According to DFT (r2SCAN), CaFe2O6 (#162) has a density of 4.04 g/cm^3, an energy above the convex hull of competing phases of -37 meV/atom and a cohesion energy of 4.94 eV atom⁻¹. According to DFT (r2SCAN), CaZnSi3O8 (P-1) has a density of 3.13 g/cm^3, an energy above the convex hull of competing phases of 4 meV/atom and a cohesion energy of 6.01 eV atom⁻¹. According to DFT (r2SCAN), half-Heusler lithium zinc nitride has a density of 4.98 g/cm^3, an energy above the convex hull of competing phases of -96 meV/atom and a cohesion energy of 3.00 eV atom⁻¹. As measured, LiZnN (F-43m) has a density of 4.61 g/cm³ (antifluorite type). At the DFT (r2SCAN) level, Ca2Pd2Bi (#43) shows a density of 6.97 g/cm^3, an energy above the convex hull of competing phases of 108 meV/atom, a cohesion energy of 3.66 eV atom⁻¹ and a Fermi-level density of states of 0.63 per eV per atom. At the DFT (r2SCAN) level, CaTeO3 (P21) shows a density of 4.17 g/cm^3, an energy above the convex hull of competing phases of 16 meV/atom and a cohesion energy of 4.69 eV atom⁻¹. According to r2SCAN+U, Sr12MgCo5Si12O42 (#1) has a density of 3.95 g/cm^3 and an energy above the convex hull of competing phases of 0 meV/atom. According to DFT (r2SCAN), Ag2MgGeO4 (#82) has a density of 5.70 g/cm^3, an energy above the convex hull of competing phases of 42 meV/atom and a cohesion energy of 4.32 eV atom⁻¹. At the r2SCAN+U level, monoclinic lutetium nickelate shows a density of 9.10 g/cm^3 and an energy above the convex hull of competing phases of -5 meV/atom.